Formula	Space group	System	Method	Remark	Result
a-In–Ga–Zn–O with cation ratio In:Ga:Zn = 2:3:1	-	O atom (bonded to 2 In and 1 Ga; 2.67 Å from the defect) at an O vacancy holding two H (charge 0; as two H on metals; the missing O was bonded to 1 In and 2 Ga; nearest metals In at 1.9 Å, Ga at 2.0 Å, Ga at 2.5 Å, Ga at 3.2 Å and Ga at 3.6 Å)	HSE06 on r2SCAN geometries	such values missed their lab check; a learned potential made the glass; includes a lasting rearrangement of the glass	C_Q(¹⁷O) 4.74 MHz
the gas-phase ligand exchange Ti(CH3)3Br + Al(CH3)3 → Ti(CH3)4 + Al(CH3)2Br	-	-	collision-limit rate theory on ωB97M-V//ωB97X-D3(BJ)	not checked against measurements; no saddle was found, and the real rate may be far lower	base-10 logarithm of an upper bound on the probability of reaction per collision (100 °C, high-pressure limit) -4.2; base-10 logarithm of an upper bound on the probability of reaction per collision (200 °C, high-pressure limit) -3.3; base-10 logarithm of an upper bound on the probability of reaction per collision (300 °C, high-pressure limit) -2.7; base-10 logarithm of an upper bound on the probability of reaction per collision (400 °C, high-pressure limit) -2.3
crystalline ZnF2	P42/mnm	etch reaction ZnF2(s) + 2 PEt3(g) → ZnF2(PEt3)2(g)	RPBE//r2SCAN+rVV10	only r2SCAN+rVV10 has a lab check's verdict	overall reaction energy per removed atom 0.07 eV
a-In–Ga–Zn–O with cation ratio In:Ga:Zn = 2:1:1	-	In atom (bonded to 4 O and 1 H; to 5 O without the defect; 1.86 Å from the defect) at an O vacancy holding two H (charge 0; as two H on metals; the missing O was bonded to 1 In, 2 Ga and 1 Zn; nearest metals Ga at 1.7 Å, Zn at 1.8 Å, In at 2.2 Å, Ga at 3.1 Å and In at 3.7 Å)	r2SCAN meta-GGA	such values missed their lab check, which had only other elements; a learned potential made the glass	¹¹⁵In nuclear quadrupole coupling constant (C_Q) 220 MHz; η_Q 0.28
Al(CH3)3(ads) → Al(CH3)2(ads) + CH3(ads) on Cl-covered Mo(110), initial Cl coverage 5.3 atoms nm⁻²	-	1.12 nm² cell	RPBE//rev-vdW-DF2	an adsorbed state may be short-lived; the layer rearranges into a higher form than its reference, and a lower one may exist; the reactant is unbound in this method, so this means little	activation energy from the adsorbed reactant 0.02 eV
Ge	-	complex of a substitutional Sb impurity and a vacancy, at the measured lattice, charge -1, spin 1, about C3v symmetry, nucleus: Sb with 3 Ge at 2.66 Å, part of the defect, 3.36 Å from the atom with the most spin	DD-PBE0 on HSE06 geometries	the ground state is unsure; probably depends on the cell's size; the isotropic part lacks core polarization	A_iso(¹²¹Sb) -21.5 MHz; anisotropic HFCC A_dip(¹²¹Sb) (with A∥ = A_iso + 2A_dip) 0.59 MHz
monoclinic HfO2	-	complex of a substitutional Mg impurity at the Hf site and a substitutional Ti impurity at the Hf site, charge 0	r2SCAN meta-GGA	such values missed their lab check, which had only other elements	initial-state Hf 4f core-level binding energy shift relative to the pristine crystal for an atom 4.0 Å from the defect center -0.01 eV; initial-state Hf 4f core-level binding energy shift relative to the pristine crystal for an atom 4.4 Å from the defect center -0.14 eV; initial-state Hf 4f core-level binding energy shift relative to the pristine crystal for an atom 5.1 Å from the defect center 0.37 eV
diamond cubic Si	Fd-3m	Au on Si's site next to interstitial Na, net spin 0 μB at charge 0 and 1 μB at charge -1, in a metastable form at charge 0	HISS + one-dimensional multiphonon theory with HSE06 coupling	the spin is unsure; a lower electronic state was found; the carrier changes its orbital on the way; other routes probably dominate; such values missed their lab check badly, and real capture can be far faster	direct multiphonon electron capture cross-section at 300 K, charge state 0 1.4e-22 cm²
aluminum fluoride AlF3	-	Al knock-on, α-AlF3 structure, bonded to 6 F, 176-atom cell at 0 K, kicked along [1 -0.14 -0.86 -0.18], 22° from pointing at a bonded neighbour, on a line that passes 0.5 Å from the F atom 4.1 Å ahead	r2SCAN molecular dynamics	-	max. KE of any other atom (E_PKA = 42.8 eV) 18.1 eV; max. KE of any other atom (E_PKA = 51.4 eV) 21.2 eV; max. KE of any other atom (E_PKA = 56.3 eV) 23.1 eV; max. KE of any other atom (E_PKA = 61.6 eV) 24.9 eV
gas-phase insertion ScCp2Cl + SiCl2 → Sc(SiCl3)Cp2	-	-	PBE0-D3(BJ)//ωB97X-D3(BJ)	the same calculation in ωB97M-V missed its lab check on transition metals' reaction enthalpies; the bond is only partly broken in the product	ΔH_r(T = 298 K) -122.6 kJ/mol
Hf0.5Zr0.5O2:(Sc,Mo) in the polar Pca2₁ phase, on 12.5% and 6.25% of cation sites respectively	-	stress-free, one quasi-random Hf13Zr13Sc4Mo2O64 cell	r2SCAN meta-GGA	not checked against measurements	unit-cell parameter a 5.276 Å; lattice parameter b 5.037 Å; lattice constant c 5.069 Å
silicon interstitial in amorphous Ru50Zr50	-	relaxed from the largest voids, mean over sites	RPBE on r2SCAN geometries	the same calculation in r2SCAN missed its lab check; a learned potential made the glass; some hops don't start from their lowest state; single hops understate the barrier to diffusion	E_m of the easiest single hop 1.04 eV